With RPBE//r2SCAN+rVV10, we obtain for the removal of one surface atom as SiCl3(g) on initially bare Si(111), with adatoms and rest atoms (2×2), after adsorbing 15.6 Cl per nm² (1.53 nm² cell) (remark: not checked against measurements; a rebuilt layer, which a real surface needn't reach; an upper bound) an energy cost of removal at the easiest site found, with any ligands abstracted from the surface of 0.93 eV.
With rev-vdW-DF2//r2SCAN+rVV10, we obtain for the removal of one surface atom as SiF(g) on 4H-SiC(000-1), with one H on each top C atom, after replacing 9.2 H per nm² by F (0.98 nm² cell) (remark: not checked against measurements; a rebuilt layer, which a real surface needn't reach; an upper bound; on the hexagonally stacked one of this polytype's two terraces; this coverage is unstable against its neighbours, or a lower structure was missed) an energy cost of removal at the easiest site found, with any ligands abstracted from the surface of 7.17 eV.
With RPBE//r2SCAN+rVV10, we obtain for the removal of one surface atom as H2O(g) on low quartz SiO2(0001) with 9.7 F per square nanometre plus 1.4 adsorbed HF per square nanometre (1.44 nm^2 surface supercell) (remark: not checked against measurements; a rebuilt layer, which a real surface needn't reach; an upper bound) an energy cost of removal at the easiest site found, with any ligands abstracted from the surface of 0.00 eV.
Calculations on the removal of one surface atom as ZrF(g) on initially clean ZrN(100) with 7.2 nm⁻² of N replaced, each by 3 F (0.84 nm^2 surface supercell) with r2SCAN+rVV10 (remark: not checked against measurements; a rebuilt layer, which a real surface needn't reach; an upper bound; its electronic state is in doubt) yield an energy cost of removal at the easiest site found, with any ligands abstracted from the surface of 6.80 eV.
With HSE06//r2SCAN+rVV10, we obtain for the removal of one surface atom as GeBr4(g) on Ge(111), with one H on each top Ge atom, after replacing 7.2 H per nm² by Br (1.25 nm² cell) (remark: not checked against measurements; an upper bound) an energy cost of removal at the easiest site found, with any ligands abstracted from the surface of 4.48 eV.